Computed values

Within r2SCAN, an O atom (bonded to 2 In and 1 Ga; 3.22 Å from the defect) at interstitial H (charge -1; as H on metal; nearest metals Ga at 1.6 Å, Zn at 2.0 Å, Ga at 2.7 Å, Ga at 2.8 Å and Zn at 3.0 Å) in a-InGaZnO₄ (cooling rate 3 K/ps) (remark: such values missed their lab check; a learned potential made the glass; usually not the lowest form at this charge) is found to have a C_Q(¹⁷O) of 4.85 MHz and an asymmetry parameter η of the electric field gradient tensor of 0.38.
An O atom (bonded to 2 In and 1 Ga at 1.80 to 2.12 Å) (the lower in coupling of 2 such) in amorphous multicomponent oxide with In, Ga and Zn cations in a mole ratio of 2:2:1 (melt-quench model no. 2, without defects) was studied in r2SCAN with semicore states (remark: such values missed their lab check; a learned potential made the glass), where its C_Q(¹⁷O) equals -3.73 MHz.
An O atom (bonded to 3 In and 1 Zn; 3.26 Å from the defect) at an O vacancy holding one H (charge +1; as H on metal; the missing O was bonded to 2 In and 2 Zn; nearest metals Zn at 1.9 Å, In at 2.0 Å, In at 2.2 Å, Zn at 2.4 Å and Zn at 3.0 Å) in amorphous multicomponent oxide with In, Ga and Zn cations in a mole ratio of 5:1:6 was studied in LAK on r2SCAN geometries (remark: such values missed their lab check; a learned potential made the glass), where its C_Q(¹⁷O) equals -2.28 MHz.
An O atom (bonded to 2 In and 2 Zn; 2.96 Å from the defect) at interstitial H (charge -1; as H on metal; nearest metals Zn at 1.7 Å, In at 2.1 Å, Zn at 2.3 Å, Ga at 2.6 Å and In at 3.2 Å) in amorphous multicomponent oxide with In, Ga and Zn cations in a mole ratio of 1:1:2 was studied in HSE06 on r2SCAN geometries (remark: such values missed their lab check; a learned potential made the glass; usually not the lowest form at this charge; the sign means little, as η is near 1), where its C_Q(¹⁷O) equals -1.93 MHz.
An O atom (bonded to 2 In and 1 Ga; 1.84 Å from the defect) at an O vacancy holding two H (charge +2; as one H on metal and a hydroxyl; the missing O was bonded to 3 In; nearest metals In at 1.9 Å, In at 2.1 Å, In at 2.3 Å, In at 3.1 Å and Ga at 3.3 Å) in amorphous multicomponent oxide with In, Ga and Zn cations in a mole ratio of 2:1:1 was studied in r2SCAN (remark: such values missed their lab check; a learned potential made the glass; the sign means little, as η is near 1), where its C_Q(¹⁷O) equals 3.37 MHz and its asymmetry parameter η of the electric field gradient tensor equals 0.93.
An O atom (bonded to 3 In and 1 Ga at 1.86 to 2.25 Å) in amorphous ternary oxide containing indium and gallium in a mole ratio of 3 to 1 (melt-quench model no. 4, without defects) was studied in r2SCAN (remark: such values missed their lab check; a learned potential made the glass), where its C_Q(¹⁷O) equals 2.88 MHz and its asymmetry parameter η of the electric field gradient tensor equals 0.28.
Within LAK on r2SCAN geometries, an O atom (bonded to 2 Ga and 1 Zn; 3.44 Å from the defect) at interstitial H (charge -1; as a hydroxyl; nearest metals Ga at 2.3 Å, Zn at 2.5 Å, Ga at 2.8 Å, Zn at 2.8 Å and Ga at 2.9 Å) in amorphous In-Ga-Zn oxide (In:Ga:Zn = 1:3:2) (remark: such values missed their lab check; a learned potential made the glass; metals trap two of the electrons, and in HSE06 such forms are almost never as stable as charge +1) is found to have a C_Q(¹⁷O) of 5.24 MHz.
Within HSE06 on r2SCAN geometries, an O atom (bonded to 3 In and 1 Zn; 3.26 Å from the defect) at an O vacancy (charge +2; the missing O was bonded to 3 In and 1 Zn; nearest metals In at 2.3 Å, Zn at 2.5 Å, In at 2.7 Å, In at 3.2 Å and In at 3.3 Å) in amorphous ternary oxide containing indium and zinc in a mole ratio of 1 to 2 (remark: such values missed their lab check; a learned potential made the glass) is found to have a C_Q(¹⁷O) of 1.92 MHz.